First-principles data

## CaMgGe [No. 129], arsenic replacing germanium, 1 in 8
DFT-LDA results
remark: doubtful
net spin magnetic moment per cell: 0.000 μ_B
largest atomic spin magnetic moment: 0.000 μ_B

## Cs₂BrClF₂ [No. 107], neutral cesium vacancy (site 1 of 2), 30-atom cell
r²SCAN results
net spin magnetic moment per cell: 1 μ_B
largest atomic spin magnetic moment: 0.079 μ_B

## rhombohedral KNbO₃, cobalt replacing niobium, 1 in 7
r²SCAN results
net spin magnetic moment per cell: 4 μ_B
largest atomic spin magnetic moment: 2.529 μ_B

## Rb₂AgCrCl₆ [No. 148], sulfur replacing chlorine, 1 in 18
r²SCAN+rVV10 results
remark: doubtful
net spin magnetic moment per cell: 8 μ_B
largest atomic spin magnetic moment: 2.857 μ_B

## Sr₂Ta₂O₇ [No. 63], arsenic replacing oxygen (site 4 of 5), 1 in 28
r²SCAN results
net spin magnetic moment per cell: 1 μ_B
largest atomic spin magnetic moment: 0.446 μ_B

## wurtzite CdS [No. 186], titanium replacing cadmium, 25% Ti
r²SCAN results
net spin magnetic moment per cell: 1.98 μ_B
largest atomic spin magnetic moment: 1.557 μ_B

## orthorhombic LaTaO₄, carbon replacing oxygen (site 1 of 4), 12.5% C
TASK results
net spin magnetic moment per cell: 2 μ_B
largest atomic spin magnetic moment: 0.831 μ_B

## KTlTe2 [I4/mcm], Pb substituting for Tl, 1 in 8
BEEF-vdW results
remark: doubtful
net spin magnetic moment per cell: 0.495 μ_B
largest atomic spin magnetic moment: 0.045 μ_B

## Cd3HgZn3Te7 [Cm], Mn substituting for Zn (site 2 of 3), 1 in 9
r²SCAN+rVV10 results
net spin magnetic moment per cell: 5 μ_B
largest atomic spin magnetic moment: 4.491 μ_B

## Ta₂Co₃Al₃ [No. 115], platinum replacing cobalt (next to 4 Al, 4 Co and 4 Ta), 1 in 12
GGA-PBEsol results
remark: doubtful
net spin magnetic moment per cell: 1.963 μ_B

## alpha-TeO₂ [No. 92], lithium replacing tellurium, 6.25% Li
TASK results
net spin magnetic moment per cell: 0.996 μ_B
largest atomic spin magnetic moment: 0.189 μ_B

## SiO₂ [No. 51], nitrogen replacing oxygen (site 2 of 4), 1 in 24
r²SCAN+D4 results
net spin magnetic moment per cell: 1 μ_B
largest atomic spin magnetic moment: 0.604 μ_B

## In3AlSe6 [Cm], Hg substituting for In (4-fold site), 1 in 12
DFT-LDA results
remark: doubtful
net spin magnetic moment per cell: 0.000 μ_B
largest atomic spin magnetic moment: 0.000 μ_B

## CsRbCd₂P₂ [No. 164], carbon replacing phosphorus, 1 in 8
DFT-LDA results
remark: doubtful
net spin magnetic moment per cell: 0.224 μ_B
largest atomic spin magnetic moment: 0.096 μ_B

## In₃PSb₂ [No. 156], tin replacing phosphorus (site 2 of 2), 1 in 6
vdW-DF results
remark: doubtful: the moment doesn't fit the electron count, so bands are partly filled on this k-mesh
net spin magnetic moment per cell: 0.587 μ_B
largest atomic spin magnetic moment: 0.101 μ_B

## MgSeO₄ [No. 82], vanadium replacing selenium, 1 in 8
BLYP results
net spin magnetic moment per cell: 1 μ_B
largest atomic spin magnetic moment: 0.256 μ_B

## delafossite CuGaO₂, molybdenum replacing copper, 25% Mo
vdW-DF-C09 results
net spin magnetic moment per cell: 4.925 μ_B
largest atomic spin magnetic moment: 3.507 μ_B

## CuFeSe₂ [No. 111], platinum replacing copper (6-fold site), 1 in 8
N12 results
remark: doubtful
net spin magnetic moment per cell: 0.000 μ_B
largest atomic spin magnetic moment: 2.824 μ_B

## Cu₃V₂O₈ [No. 14], silver replacing copper (site 2 of 2), 1 in 6
r²SCAN+rVV10 results
remark: not the ground state
net spin magnetic moment per cell: 6 μ_B
largest atomic spin magnetic moment: 0.682 μ_B

## In₅Ga₂AsSb₆ [No. 8], neutral gallium vacancy (next to 1 As and 3 Sb), 42-atom cell
HSE results
remark: doubtful
net spin magnetic moment per cell: 0.499 μ_B
largest atomic spin magnetic moment: 0.030 μ_B

## CaY2ZrO6 [R3], Cd substituting for Y (site 2 of 2), 1 in 8
r²SCAN results
net spin magnetic moment per cell: 1 μ_B
largest atomic spin magnetic moment: 0.197 μ_B

## AuO [No. 88], nitrogen replacing oxygen, 1 in 16
r²SCAN results
net spin magnetic moment per cell: 1 μ_B
largest atomic spin magnetic moment: 0.621 μ_B

## Mg2AsN3 [Cmc21], Se substituting for N (next to 1 As), 1 in 24
GGA-PBEsol results
remark: doubtful: the cell isn't fully relaxed
net spin magnetic moment per cell: 0.667 μ_B
largest atomic spin magnetic moment: 0.104 μ_B

## FeSi2 [Cmce], Cl substituting for Si (site 1 of 2), 1 in 16
GGA-PBEsol results
net spin magnetic moment per cell: 0.995 μ_B
largest atomic spin magnetic moment: 0.395 μ_B